Calculated properties

When an O atom (bonded to 1 In and 2 Ga; 2.35 Å from the defect) at an O vacancy holding two H (charge 0; as two H on metals; the missing O was bonded to 1 In and 2 Ga; nearest metals Ga at 1.9 Å, Ga at 2.0 Å, In at 2.2 Å, In at 3.5 Å and Ga at 3.7 Å) in amorphous In-Ga oxide (In:Ga = 1:1) is calculated with HSE06 on r²SCAN geometries (remark: such values missed their lab check; a learned potential made the glass), the quadrupole coupling C_Q of ¹⁷O is 6.39 MHz.
We ran r²SCAN+rVV10 on a 5-layer stack of MoS2 in AbA BcB CaC BcB CaC stacking (stacking written from the bottom layer up, anion sites capitalized) and found that its lattice constant (fixed at the lone layer's) is 3.171 Å, its electrostatic potential step (vacuum above minus below) is -110.8 mV and its out-of-plane 2D polarization (positive upward) is -0.981 pC/m.
When a surface Ru atom (bonded to H, 6 Al and 4 Ru, and to C of the adsorbate; 0.1 Å above the adsorbate-free surface's top heavy atom; one of 2 alike) beside reacted InMe3 (split into CH3In (on Al and Ru) and 2 × CH3 (on Al and Ru)) on bare RuAl(110) (coverage 1.00 per nm²) is calculated with PBEsol ΔSCF on r²SCAN+rVV10 geometries (remark: its lab check passed, but had no case like this; its calibration, in a metal, may not carry over; other products may be lower), the core-level Ru 3d5/2 binding energy (from the Fermi level, calibrated to one measured line) is 278.80 eV.
We ran HSE06 on N_O in amorphous In-Ga-Zn-O (In:Ga:Zn = 5:1:3) (O site, original bond lengths 1.88 Å (Ga) and 2.16, 2.18, 2.23 Å (In)) (remark: a learned potential made the glass; not checked against measurements, and a related check on crystals missed; the RPA puts such levels lower in energy; one site in one model) and found that its transition level below conduction band (+1/-1) is 0.44 eV.
When the band of the symmetric Si-N stretch of N bonded to two C and Si (one mode per cell) at the reacting site after the step O-H* + SiMe2(NMe2)2 → O-SiMe(NMe2)2* + CH4 on α-cristobalite SiO2(101) with 4.9 single silanols per nm² (1.6 nm² cell) is calculated with rev-vdW-DF2 (remark: the product may have lower forms), the mean length of the stretching bonds is 1.752 Å.
When a substitutional Mg dopant (MgSi) in Si (silicon) (charge -1, spin 1/2, about C3v symmetry, nucleus: Si with 4 Si at 2.32 to 2.36 Å, 2.32 Å from the atom with the most spin, mean of 3 alike) is calculated with r²SCAN on HSE06 geometries, the net spin on the atom (in its Voronoi cell) is 0.018 electrons.
When the reaction [C4H7O2]* + Hf(NMe2)4 → NMe2* + [C4H7O2]Hf(NMe2)3 (Hf(NMe2)4 = tetrakis(dimethylamido)hafnium) at a full inhibitor layer of butanoic acid (bound by nPrCOOH + NH2* → C4H7O2* + NH3; 4.3 per nm²), less one molecule per cell, on a-Si3N4 with 4.3 NH2/nm² and 4.3 NH/nm² (1.16 nm² periodic slab model) is calculated with HSE06-D3(BJ)//r²SCAN+rVV10 (remark: not checked against measurements; a higher saddle may lie on the way; its edge-sharing tetrahedra may be unusually reactive; one patch of a glass that a learned potential made; the slab has a lower form), the transition-state energy (relative to the separated reactants) is 2.37 eV and the activation barrier (from the adsorbed state) is 3.11 eV.
We ran harmonic transition-state theory on r²SCAN+rVV10//rev-vdW-DF2 on SiH2Cl(ads) → SiHCl(ads) + H(ads) on the Rh(211) surface (remark: the same calculation in rev-vdW-DF2 missed its lab check on barriers; a bond is so stretched that an adsorbate may be little more than its pieces; the slab's lower magnetic state isn't used) and found that its log10 of the forward rate constant in s⁻¹ (200 °C) is 12.9, its log10 of the forward rate constant in s⁻¹ (300 °C) is 12.9 and its log10 of the forward rate constant in s⁻¹ (400 °C) is 12.9.
We ran GGA-PBEsol on layered hexagonal (held flat) Al0.83Sc0.17N with Y on 4.17% of the cation sites (stress-free, one quasi-random Al38Sc8Y2N48 cell) (remark: not checked against measurements) and found that its lattice constant a is 3.395 Å and its lattice constant c is 4.266 Å.
We ran scalar-relativistic r²SCAN on the Ni + Pd system (two neutral atoms in free space) (lowest-lying state found, central collision (b = 0), energy in the centre-of-mass frame) (remark: not checked against measurements) and found that its distance of closest approach (at 1000 eV) is 0.607 Å and its distance of closest approach (at 3000 eV) is 0.4354 Å.
We ran LAK on r²SCAN geometries on an O atom (bonded to 3 In and 1 Ga at 1.85 to 2.36 Å) in amorphous mixed oxide of indium, gallium and zinc in the atomic proportions 2:1:1 (pristine, quenched model 3) (remark: such values missed their lab check; a learned potential made the glass) and found that its quadrupole coupling C_Q of ¹⁷O is -2.38 MHz.
We ran PBE0-D3(BJ)//ωB97X-D3(BJ) on H⁻ production by DEA to gas-phase ZnHF with ZnF as the neutral fragment (remark: not checked against measurements) and found that its thermochemical threshold energy at 0 K is 2.73 eV.
We ran GGA-PBEsol on (La, F) co-doped rutile TiO2 with 2 La replacing Ti and 2 F replacing O in 8 formula units (lowest-energy configuration found, zero stress, space group P1) (remark: not checked against measurements; the rutile cell is partly reconstructed) and found that its lowest zone-center optical phonon (24-atom cell, no LO-TO splitting) is 91 cm-1 and its highest zone-center optical phonon (24-atom cell, no LO-TO splitting) is 797 cm-1.
When a C atom (bonded to H and 2 C, and to Mo of the surface; C-C 1.43 to 1.46 Å, C-surface Mo 2.21 Å; one of 2 alike) of intact adsorbed benzaldehyde on clean Mo(110) (adsorbate coverage of 0.89 per nm²) is calculated with r²SCAN ΔSCF on r²SCAN+rVV10 geometries (remark: its lab check passed, but had no case like this), the core-level C 1s binding energy (from the Fermi level, calibrated to one measured line) is 283.99 eV.
We ran r²SCAN+rVV10 on the reaction Si-H + NH3 → Si-NH2 + H2 of one molecule with one Si-H bond in hydrogenated amorphous silicon carbide (a-SiC:H, 42 at.% H, Si40C44H60 cell) (H bound to 1 Si is displaced from Si with 2 H and 2 C ligands, at a single representative 1.49 Å bond) (remark: barely checked against measurements; the glass is a bond-switching model; probably about 0.2 eV too low, to judge by coupled cluster on molecules) and found that its transition-state energy (relative to the free gas and the empty glass) is 1.96 eV and its activation barrier (from the molecule's lowest state beside the bond) is 2.05 eV.
We ran harmonic transition-state theory on optB88-vdW//rev-vdW-DF2 on the reaction Co(EtCp)2* → Co(cyclo[C(CHCH3)CHCHCHCH])(EtCp)* + H* on Si-terminated CoSi2(111) (remark: the same calculation in rev-vdW-DF2 missed its lab check on barriers; the barrier may be too low, as DFT didn't follow the whole path) and found that its log10 of the forward rate constant in s⁻¹ (200 °C) is 0.0, its log10 of the forward rate constant in s⁻¹ (300 °C) is 2.2, its log10 of the forward rate constant in s⁻¹ (400 °C) is 3.8, its log10 of the backward rate constant in s⁻¹ (300 °C, per site at unit coverages) is 2.8 and its log10 of the reaction probability per collision from the gas (300 °C) is -1.1.
When a free-standing 1.99 nm diameter [110] nanowire of Cu (Fm-3m) (69 atoms per repeat, 300 K, current along the wire, by projection on atomic spheres) is calculated with r²SCAN (remark: the k-mesh may miscount a channel), the share of the ballistic conductance (on the undercoordinated atoms) is 37.0 %.
When CO(ads) on Ir(111) is calculated with detailed balance with unit sticking on RPBE//rev-vdW-DF2 (remark: the same calculation in rev-vdW-DF2 missed its lab check on binding energies), the log10 of the desorption rate constant in s⁻¹ (200 °C) is -2.5, the log10 of the desorption rate constant in s⁻¹ (300 °C) is 0.7 and the log10 of the desorption rate constant in s⁻¹ (400 °C) is 2.9.
When one Cu atom on free-standing monolayer 1H-WS2 with one S vacancy in the upper face is calculated with HSE06+rVV10 on r²SCAN+rVV10 geometries (remark: not checked against measurements), the barrier to pass through the sheet from where it lands (from above) is 5.76 eV and the barrier to pass through the sheet from where it lands (from below) is 4.49 eV.
When gas-phase elimination of an atomic fluorine anion from Mo(CF3)F5⁻ to leave Mo(CF3)F4 is calculated with ωB97M-V//ωB97X-D3(BJ) (remark: not checked against measurements), the dissociation energy at 0 K is 4.43 eV.
When substitutional Mn on the Cu site (MnCu) in CuAl2 (copper dialuminide) (I4/mcm, tetragonal) is calculated with PBEsol + defect scattering theory (remark: not checked against measurements; it's magnetic in only some functionals), the residual resistivity in the dilute limit (averaged over directions) is 11.4 μΩ cm per at.%.
We ran r²SCAN on the Si adatom on the Si-terminated (0001) surface of R-3m CaSi2 (non-reconstructed surface, lowest-γ termination) (remark: not checked against measurements; this ideal face wouldn't be stable in equilibrium) and found that its Vineyard attempt frequency is 19 THz and its magnitude of the saddle's imaginary frequency is 4.3 THz.
We ran optB88-vdW//rev-vdW-DF2 on the surface reaction cyclo[C(CC)CCHCHCHCH](ads) → cyclo[C(CC)CCCHCHCH](ads) + H(ads) on Ru(10-15) (remark: not checked against measurements) and found that its reaction energy (each species adsorbed separately) is 0.08 eV.
When an isolated pair of neutral Ar atoms (lowest electronic state found, spin-unrestricted) is calculated with scalar-relativistic ωB97M-V (remark: unlike r2SCAN's), the net number of unpaired spins (0.3 Å apart) is 0.00 and the net number of unpaired spins (1 Å apart) is 0.00.
When the reaction O-H* + Hf(OtBu)4 → O-Hf(OtBu)3* + tBuOH (Hf(OtBu)4 = tetrakis(tert-butoxo)hafnium) at a full inhibitor layer of acetylacetone (enol) (bound by Hacac + OH* → C5H7O2* + H2O; 3.3 per nm²) on amorphous HfO2 with 6.7 OH/nm² (1.19 nm² periodic slab model) is calculated with HSE06-D3(BJ)//r²SCAN+rVV10 (remark: not checked against measurements; from a constrained structure, not a true saddle; one patch of a glass that a learned potential made), the transition-state energy (relative to the separated reactants) is 3.24 eV and the shift of the transition-state energy by the inhibitor (inhibited less uninhibited surface, each at its best site) is 5.37 eV.
We ran ωB97M-V//ωB97X-D3(BJ) on gaseous tBuCOOH (name: pivalic acid) and found that its O 2p share of the orbital emptied by vertical ionization is 76 %, its C 2p share of the orbital emptied by vertical ionization is 16 %, its H 1s share of the orbital emptied by vertical ionization is 4 % and its root-mean-square radius of the orbital emptied by vertical ionization is 1.6 Å.
When substitutional Mn on the Si site (MnSi) in 4H-silicon carbide (4H polytype, charge -2, spin 5/2, on the hexagonal site of Si, about C3v symmetry, nucleus: Si with 4 C at 1.82 to 1.90 Å, 3.08 Å from the atom with the most spin, mean of 3 alike) is calculated with DD-PBE0 on HSE06 geometries, the net spin on the atom (in its Voronoi cell) is 0.021 electrons.
We ran scalar-relativistic MP2 on an isolated pair of neutral Ni and Cs atoms (lowest electronic state found, relative to the separate atoms) (remark: not checked against measurements; far from CCSD(T), as second order isn't enough) and found that its interaction energy (1.5 Å apart) is 12.36 eV, its interaction energy (1.6 Å apart) is 6.336 eV and its interaction energy (1.8 Å apart) is 0.156 eV.
When one Na atom on free-standing pristine monolayer 1H-TaS2 is calculated with r²SCAN+rVV10 on rev-vdW-DF2 geometries (remark: this method missed its lab check; noisy, as this method makes the sheet falsely magnetic), the binding energy (at its deepest site, against the free atom, positive if bound) is 3.09 eV and the energy relative to the free atom (at the transition state for passing through) is 3.04 eV.
When an O atom (bonded to 3 Ga; 3.65 Å from the defect) at interstitial H (charge +1; as a hydroxyl; nearest metals Ga at 2.3 Å, Ga at 2.6 Å, Ga at 2.7 Å, Ga at 2.8 Å and Ga at 2.9 Å) in Ga2O3 with an amorphous structure is calculated with HSE06 on r²SCAN geometries (remark: such values missed their lab check; a learned potential made the glass; includes a lasting rearrangement of the glass), the quadrupole coupling C_Q of ¹⁷O is 5.63 MHz.
When Cl substituting for Si at the coincidence interface of B20 CoSi(001) with Ta-terminated WC-type TaN(0001) (interfacial solute density of one atom per 1.54 nm², 8:21 surface cells in coincidence at 0°, TaN side strained by -0.5% and -1.5%) is calculated with r²SCAN (remark: this method missed its lab check; an idealized interface, with no sites tried inside the TaN; the host has moments that may be an artifact; the interface was relaxed in a higher electronic state; the conductor would break within itself first), the Rice-Wang change in the work of separation per solute atom (negative if embrittling) (solute on the TaN fracture surface) is -3.69 eV and the change in the work of separation per area (solute on the TaN fracture surface) is -0.38 J/m².
When Ti(OMe)4 adsorbed on bare NiSi(010), in the setting Pnma, whose b is the shortest axis (undissociated, 0.89 molecules/nm²) is calculated with r²SCAN+rVV10 (remark: partly dissociated, with a bond stretched by over 18%; the thin slab distorts; the surface is metastable, as it has a lower form), the shortest bond from adsorbate Ti to surface Ni is 2.36 Å, the shortest bond from adsorbate O to surface Si is 1.73 Å, the largest change in Ti-O bond length on adsorption is 0.405 Å and the largest change in C-O bond length on adsorption is 0.036 Å.